clean Ru(0001) surface, reaction [C4H10O3P]H* + HfCp(NMe2)3 → [C4H10O3P]Hf(C5H5)(NMe2)2* + HNMe2 (HfCp(NMe2)3 = (cyclopentadienyl)tris(dimethylamido)hafnium) at a full inhibitor layer of butylphosphonic acid (bound by BuPO3H2 → PC4H10O3* + ½ H2; 5.7 per nm²), 1.57 nm² cell; r2SCAN+rVV10 (remark: not checked against measurements; from a constrained structure, not a true saddle; its electronic state is in doubt; the reference layer relaxed to a lower form); transition-state energy (relative to the separated reactants) 5.58 eV; activation barrier (from the adsorbed state) 6.22 eV
amorphous SiO2 with 4.1 OH per nm², reaction O-H* + MoO2Br2 → O-MoO2Br* + HBr at a full inhibitor layer of bis(dimethylamino)dimethylsilane (bound by SiMe2(NMe2)2 + H* → SiC4H12N* + C2H7N; 2.1 per nm²), less one molecule per cell,, 1.45 nm² cell; optB88-vdW//r2SCAN+rVV10 (remark: not checked against measurements; a higher saddle may lie on the way; an unconfirmed saddle; one patch of a glass that a learned potential made; the reference layer relaxed to a lower form; the slab has a lower form); transition-state energy (relative to the separated reactants) -0.08 eV; activation barrier (from the adsorbed state) 0.68 eV; shift of the transition-state energy by the inhibitor (inhibited less uninhibited surface, each at its best site) -0.09 eV
clean W(110) surface, reaction Ru(PhEt)(Et-chd) → Ru(PhEt)* + Et-chd* (Ru(PhEt)(Et-chd) = (1-ethyl-1,4-cyclohexadiene)(ethylbenzene)ruthenium), 1.13 nm² cell; r2SCAN+rVV10 (remark: this method missed its lab check on barriers; from a constrained structure, not a true saddle); transition-state energy (relative to the separated reactants) -4.80 eV
amorphous Al₂O₃ film surface with an areal OH density of 7.2/nm², reaction [CH3O3S]* + Mo(CO)6 → [CH3O3S]Mo(CO)5* + CO at a full inhibitor layer of methanesulfonic acid (bound by MeSO3H + OH* → CH3SO3* + H2O; 3.6 per nm²), less one molecule per cell,, 1.11 nm² cell; ωB97M-V//r2SCAN+rVV10 (remark: not checked against measurements; one patch of a glass that a learned potential made; the slab has a lower form); transition-state energy (relative to the separated reactants) 0.65 eV; activation barrier (from the adsorbed state) 1.48 eV; reaction energy (from the separated reactants to the adsorbed products) 0.10 eV; reaction energy (from the separated reactants to the separated products) 0.11 eV